DFT results

DFT (r2SCAN) predicts that a Zn atom (bonded to 4 O; 3.91 Å from the defect) at interstitial H (charge -1; as H on metal; nearest metals Zn at 1.6 Å, In at 1.9 Å, Zn at 2.4 Å, Zn at 2.5 Å and Ga at 2.9 Å) in amorphous In-Ga-Zn oxide (In:Ga:Zn = 2:1:3) (remark: such values missed their lab check; a learned potential made the glass; usually not the lowest form at this charge) has a C_Q(⁶⁷Zn) of -13.3 MHz and an electric field gradient asymmetry parameter of 0.59.

ωB97M-V//r2SCAN+rVV10 gives the etch step *Ga + *OH + HCl(g) + H2O(g) → *Ga-Cl + H2O(g) + H2O(g) (HCl turning OH into H2O, with H2O as the proton's relay) on GaAs(110) with OH singly bound to each top Ga and H singly bound to each top As (periodic surface cell, 1.35 nm² in area) (remark: not checked against measurements; the surface is metastable, as it has a lower form) a co-adsorption energy of both molecules before reaction (negative if bound) of -1.03 eV, a net reaction energy including product desorption, relative to the separated reactants of -0.43 eV, a lowest reaction energy found among the sites, separated reactants to separated products of -0.83 eV and an energy of reaction from the isolated reactants to the adsorbed products, without desorption of -1.75 eV.

DD-PBE0 on HSE06 geometries predicts that Zn on Al's site next to Zr on Al's site in wurtzite AlN [P63mc] (charge -1, spin 1/2, about Cs symmetry) has a net spin magnetization summed over all Al sites of 0.14 electrons, a net spin magnetization summed over all N sites of 0.21 electrons, a net spin magnetization summed over all Zn sites of 0.02 electrons and a net spin magnetization summed over all Zr sites of 0.62 electrons.

r2SCAN+rVV10 predicts that one Br atom on a free-standing hexagonal BN monolayer with one N atom and its three nearest neighbours removed and each of the 6 pore-edge atoms saturated by one H (at the landing position) has a total m_spin of 1 μ_B.

DFT (r2SCAN) gives F(i)-Si(C) in 4H-SiC (at the k site of the C sublattice, magnetization 1 μB (charge state +2) and 0 μB (charge state +1), metastable geometry in charge state +2) (remark: one charge is never the lowest (negative U); one charge would lose its carrier to a band; such energies were too low in their lab check) a vertical transition energy for radiative electron capture, initial charge state +2 of 2.40 eV and an E_abs for hole photoemission to the valence band from q = +2 (vertical) of 0.20 eV.

HSE06 ΔSCF on r2SCAN geometries gives the metal atom (of those within 4 Å) whose 1s level changes most at interstitial H (charge +1) in amorphous In-Ga-Zn-O (In:Ga:Zn = 3:1:1) (remark: not checked against measurements; a learned potential made the glass; some sites aren't minima in HSE06; some sites include a lasting rearrangement of the glass) a dispersion (1 s.d.) of indium 3d core-level shifts among the 22 such sites occupied by indium of 0.27 eV.

DFT (r2SCAN) gives a Ga atom (bonded to 4 O; 3.32 Å from the defect) at an O vacancy holding two H (charge +2; as one H on metal and a hydroxyl; the missing O was bonded to 2 Ga and 1 Zn; nearest metals Ga at 1.7 Å, Zn at 2.0 Å, Ga at 2.9 Å, Zn at 3.0 Å and Ga at 3.3 Å) in amorphous Ga-Zn-O with Ga:Zn = 1:5 (remark: not checked against measurements; a learned potential made the glass; without the cell's charged background, about 0.2 eV higher per unit of positive charge; with the core hole its sign may differ) an initial-state Ga 1s core-level shift (CLS) from the mean Ga binding energy in the defect-free film of 0.28 eV and an initial-state gallium 1s core-electron binding energy minus that of the same atom without the defect of 0.26 eV.

r2SCAN with a full core hole gives an O atom (of a hydroxyl; neighbours Ga at 1.93 Å (which has 4 O), Zn at 2.00 Å (4 O), Ga at 2.29 Å (5 O); H at 0.968 Å; 0.97 Å from the defect) at interstitial H (charge +1; as a hydroxyl; nearest metals Ga at 2.5 Å, Zn at 2.5 Å, Ga at 2.7 Å, Ga at 3.4 Å and In at 3.4 Å) in InGaZnO4 (amorphous, quench rate = 270 K/ps) (spectrum broadened by 1 eV, photon energies calibrated using the experimental ZnO peak) (remark: such values missed their lab check; a learned potential made the glass) an O K-edge absorption onset at a cross section of 0.25 Mb of 533.85 eV, an O K-edge XAS intensity-weighted average energy (IWAE, 528–548 eV) of 539.47 eV, an energy position of peak 1 of 3 in the O K-edge X-ray absorption near-edge structure of 537.0 eV, a photon energy of O K-edge absorption peak 2 of 3 of 541.7 eV and an O K-edge absorption peak energy (3rd of 3 peaks) of 545.9 eV.

PBE0-D3(BJ)//ωB97X-D3(BJ) predicts that gaseous Ni(OH)(hfac)⁺ (doublet, cation of: (hexafluoroacetylacetonato)(hydroxo)nickel) (remark: a ground state's spin is unsure) has a relative electronic energy of the quartet state (doublet = 0) of 0.05 eV.

ωB97M-V/SMD//B3LYP-D4 gives the aqueous cleavage of the Si-N bond of Si(NH2)3-NH2 (a cluster model of silicon nitride) by F⁻ (6 further explicit waters, etchant at 1 mol/L, associative path) (remark: this method missed its lab check) a Gibbs free energy of association of the separated reactants into the reactant complex at 25 °C of 11.7 kJ/mol, an activation free energy from the separated reactants to the first transition state (Si–F bond formation) at 25 °C of 44.3 kJ/mol, a ΔG of the first intermediate (adduct) vs. separated reactants at 25 °C of 34.0 kJ/mol, a free energy of the hydrogen-transfer transition state TS2 with respect to the isolated reactants at 25 °C of 36.5 kJ/mol, a relative free energy at 25 °C of the adduct formed as the second intermediate, with the sum of the isolated reactants set to zero of 17.8 kJ/mol and a ΔG‡ for Si-N bond cleavage via TS3 measured from the separated reactants at 25 °C of 34.9 kJ/mol.

DFT (r2SCAN) predicts that He interstitial migration in rock-salt TaC (path: the lowest for long-range travel) (remark: not checked against measurements) has a lowest principal value of the elastic dipole difference, saddle point minus orientation-averaged ground state (positive = expansive) of -10.8 eV, an intermediate principal value of the saddle-point elastic dipole tensor relative to the orientation-averaged ground state (positive = expansive) of 9.3 eV and a largest principal value of the saddle-point elastic dipole tensor relative to the orientationally averaged ground-state dipole tensor (positive for lattice expansion) of 13.9 eV.

r2SCAN+rVV10 gives one N2 molecule in borophosphosilicate glass with three B and two P to 14 Si (modelled as Si28B6P4O75) (at one cell's bottleneck, in a ring of 5 Si, 3 B, 2 P and 10 O atoms, centred 1.99 Å from the nearest atom of the undisturbed glass, closest contact N to B 2.56 Å, at the transition state) (remark: the glass is a bond-switching model) a net molecular charge (Bader) of -0.03 e, a molecular bond length d of 1.112 Å, a maximum host-atom displacement of 0.83 Å and a glass deformation energy E_def of 0.67 eV.

DFT (r2SCAN) gives a free-standing 1.14 nm thick (110) film of Cu [Fm-3m] (9 atomic layers, with 5.5 Cl atoms/nm² adsorbed in an ordered layer on the top face, 300 K, current along [001]) (remark: not checked against measurements) a ballistic conductance divided by width (G_b/W) of 11.8 G₀/nm, a Sharvin conductance per unit area of 0.806 ×10¹⁵ S/m², a ballistic G/A as a fraction of the bulk value of 0.728, a conductivity relative to bulk at the same constant relaxation time of 0.555 and a ballistic conductance ratio G/G_clean (same crystallographic direction) of 0.837.

r2SCAN with half a core hole gives an O atom (neighbours Zn at 2.05 Å (which has 4 O), In at 2.05 Å (5 O), Zn at 2.07 Å (4 O), In at 2.28 Å (5 O); 2.5 Å from the defect) at an O vacancy (charge +2; the missing O was bonded to 1 In and 3 Zn; nearest metals Zn at 2.0 Å, Zn at 2.0 Å, Zn at 2.3 Å, In at 2.7 Å and In at 3.3 Å) in amorphous In-Zn-O with In:Zn = 2:1 (spectrum broadened by 1 eV, photon energies calibrated using the experimental ZnO peak) (remark: not checked against measurements; a learned potential made the glass) a cross section at the 1st of 4 maxima in the O K-edge NEXAFS spectrum of 0.90 Mb, an O K-edge XAS peak cross-section (peak 2 of 4) of 0.97 Mb, an O K-edge absorption cross section at the 3rd of 4 peaks of 0.95 Mb and a photoabsorption cross-section σ at O K-edge peak 4 of 4 of 0.54 Mb.

harmonic transition-state theory on RPBE//rev-vdW-DF2 gives the splitting of surface-bound HCO into adsorbed CH and one oxygen adatom on the silicon-terminated (110) face of Mo3Si precovered with 11.1 carbon atoms per square nanometer (slab area 1.35 × 10⁻¹⁴ cm² per cell) (remark: the surface itself rearranges; the layer rearranges into a lower form than its reference; the layer has a lower arrangement that the search missed; counts from the reactant's rearranged layer; may include a further rebuilding of the surface) a log10 k_fwd (s⁻¹) at 200 °C of 3.5, a log10 k_fwd (s⁻¹) at 300 °C of 5.3 and a log10 k_fwd (s⁻¹) at 400 °C of 6.5.

HSE06 ΔSCF gives a Hf atom (bonded to 8 O at 2.09 to 2.75 Å; 1.8 Å from the defect's centre; 1.2 Å into the amorphous HfO2 from the interface) at an O vacancy (charge +2; 1.9 Å into the amorphous HfO2 from the interface) in a stack of non-crystalline HfO2 layer over a non-crystalline InGaZnO4 underlayer (remark: atoms' shifts narrowly missed their lab check; one small model of the interface; includes a wider rearrangement of the stack; atoms move off their sites; the defect has rebonded away from its first site; the frozen core made Hf's shifts 21% too large in test molecules) a Hf 4f binding energy shift relative to the average inside the defect-free amorphous HfO2 of 0.46 eV.

PBE0-D3(BJ)/SMD//B3LYP-D4 predicts that the aqueous cleavage of the Si-O bond of SiF-O at a corner of the prism Si6O9, on the edge between its two triangles, whose other corners bear H (a cluster model of SiO2) by acid hydrolysis with H3O⁺ (explicit solvation by 3 further H2O, 1 mol dm⁻³ etchant, by an associative mechanism) (remark: this method missed its lab check; in ωB97M-V/SMD it lies below a neighboring minimum, so is no barrier from that side; probably too high, as the hydronium must stay beside the bond) has a Gibbs free energy of TS3 (H transfer) relative to the separated reactants at 25 °C of 99.2 kJ/mol.

r2SCAN on HSE06 geometries predicts that Ta(Hf)-Sc(Hf) in monoclinic HfO2 (charge -1, spin 1/2, about C1 symmetry, nucleus: O with 1 Ta at 2.02 Å and 2 Hf at 2.07 to 2.12 Å, 2.02 Å from the atom with the most spin) (remark: the sign means little, as η is near 1) has a ¹⁷O NQCC of -1.42 MHz.

HSE06-D3(BJ)//r2SCAN+rVV10 predicts that the reaction SnCl2(g) → SnCl2* (addition to dangling bonds; the Sn atom bridges the two sites) at neighbouring atoms of two dimers in one row (bare Ge and bare Ge) on clean Ge(001)-2×1 (2.56 nm² cell) (remark: r2SCAN+rVV10 missed its lab check on barriers; a barrierless path may exist; a lower path may exist; the saddle may be that of another motion) has a surface reaction barrier from the adsorbed reactant, E_act of 0.54 eV and an E_TS − E(separated reactants) of -1.71 eV.

r2SCAN+rVV10 predicts that an AbA–BcB–AbA–CaC–BcB–CaC-stacked 6-layer WSe2 slab (stacking listed bottom to top, anions in uppercase) (remark: not checked against measurements) has an interlayer binding energy per unit area per interface of 21.92 meV/Å².

rev-vdW-DF2 gives CH3CCHC adsorbed on Ir(100) (remark: this method missed its lab check) a formation energy relative to CH4(g) and H2(g) of 3.00 eV.

PBEsol ΔSCF on r2SCAN geometries gives Ca(Ga)-Be(Ga) in β-Ga2O3 [#12] (charge 0, on the Ga site with 4 O at 1.84 to 1.87 Å and the Ga site with 6 O at 1.94 to 2.08 Å, atom: Ca with 6 O at 2.15 to 2.43 Å, part of the defect) (remark: such values missed their lab check, which had only other elements) a Ca 2p binding energy minus that of calcium substituting for gallium in charge state -1 of 1.00 eV.

LAK on r2SCAN geometries gives an O atom (bonded to 1 In and 2 Ga at 1.83 to 2.08 Å) in amorphous In-Ga-O with In:Ga = 1:2 (defect-free quenched configuration #6) (remark: such values missed their lab check; a learned potential made the glass) a ¹⁷O quadrupole coupling constant (C_Q) of 5.29 MHz.

RPBE on r2SCAN geometries gives one impact of a neutral 25 eV Xe atom on initially clean buckled-dimer Si(100)-p(2×2) with 13.5 F atoms added per nm² (perpendicular incidence, target point 0.1 Å from the highest Si, line 1.30 Å from F lying 0.8 Å above the top and 1.50 Å from F lying 0.6 Å above the top, substrate at 0 K) (remark: not checked against measurements; the slab is thin for this impact; one trajectory, not a mean) an E(relaxed slab) + E(departed species at rest) − E(initial slab) − E(free projectile) of 5.41 eV.

PBEsol on HSE06 geometries gives F(i)-Zn(Ga) in wurtzite GaN [#186] (charge -1, spin 1/2, about Cs symmetry, nucleus: Ga with 4 N at 1.95 to 1.96 Å, 2.68 Å from the atom with the most spin) (remark: the isotropic part lacks core polarization) a ⁶⁹Ga isotropic hyperfine coupling of -14.4 MHz and a dipolar hyperfine coupling T(⁶⁹Ga) (A∥ = A_iso + 2T) of 0.94 MHz.

PBEsol ΔSCF on r2SCAN+rVV10 geometries gives a surface W atom (bonded to H and 10 W, and to 2 C of the adsorbate; 0.1 Å above the adsorbate-free surface's top heavy atom; one of 2 alike) beside the adsorbed product of the step ZnEt* → Zn* + Et* (earlier: ZnEt2 dissociates at its bond to Et) on bare W(110) (coverage 0.88 per nm²) (remark: its lab check passed, but had no case like this; the product may have lower forms) a W 4f7/2 binding energy (referenced to the Fermi level, calibrated to one measured line) of 31.36 eV and a W 4f7/2 core-level shift with respect to the substrate line of -0.03 eV.

LAK on r2SCAN geometries gives InAlP2 (P-4m2) with 3.12% of the P sites occupied by Ge (6.8×10²⁰ cm⁻³) (ordered-alloy model without spin-orbit coupling, periodic arrangement of neutral dopant atoms, undoped bulk r2SCAN cell dimensions) (remark: not checked against measurements) a calculated average energy of the spin-minority Ge p gap state, referenced to the valence-band maximum of 0.66 eV, a calculated E_min − E_VBM of the minority-spin Ge p in-gap band of 0.60 eV, a calculated maximum energy of the minority-spin Ge p-derived gap states above the VBM of 0.80 eV, an occupation of the in-gap Ge p level in the minority-spin channel of 0.0 % and a Ge site projection of the spin-minority Ge p-derived gap state of 28 %.

r2SCAN+rVV10 predicts that the band of the O-H stretch of OH bonded to Hf and Si (one mode per cell) at the reacting site after the step O-HfCl3* + O → O-HfOCl2* + Cl (earlier: HfCl4 binds at O-H and loses Cl as HCl) on Q³ α-cristobalite SiO2(101) surface (4.9 SiOH nm⁻²) (computational cell 1.6 nm² in area) (remark: not checked against measurements; the product may have lower forms) has an infrared intensity per cell for polarization perpendicular to the surface of 6.1 km/mol.

PBE0-D3(BJ)//ωB97X-D3(BJ) predicts that the reactant complex of the gas-phase protolysis Ti(N(CH3)2)3Cp + CH3OH → Ti(N(CH3)2)3(CH3O) + CpH (spin-zero state) (remark: not checked against measurements) has an enthalpy minus the summed enthalpies of the isolated reactants, all at 298 K of -28.5 kJ/mol.

r2SCAN on r2SCAN+rVV10 geometries gives a C atom (in a molecule with no bond to the surface; bonded to 3 H and N; C-N 1.45 Å; one of 2 alike) of intact adsorbed Ta(NMe2)5 on clean NiAl(110) (1.08 nm⁻² coverage) (remark: the hole is probably overscreened in this small cell; a charge-transfer final state, so the main line may lie higher) an atoms-in-molecules (AIM) charge on C with the core vacancy present and its charge counted of -0.79 e and an extra electrons in the adsorbate's Bader volumes with the core hole relative to the ground state (overestimate of charge transfer) of 0.62.

ωB97X-D3(BJ) gives the reactant complex of the gas-phase ligand exchange ScCp2Cl + AlCl3 → ScCpCl2 + AlCpCl2 (spin-zero state) an entropy minus the summed entropies of the isolated reactants, all at 1 bar and 298 K of -198.3 J/(mol K), an internuclear distance R(Cl–Al) of the additional bond between the two reactant fragments of 2.20 Å, a MBO(Cl–Al) for the additional bond between reactants 1 and 2 of 0.78 and a sum of Hirshfeld charges on the atoms of the first reactant of 0.18 e.

hybrid DFT (HSE06) predicts that interstitial H in amorphous In-Hf oxide (In:Hf = 5:1) (mean over sites) (remark: a learned potential made the glass; not checked against measurements; the RPA puts such levels lower in energy) has a conduction band minimum minus the (+1/-1) transition level (hydride centers only at charge -1) of -0.89 eV.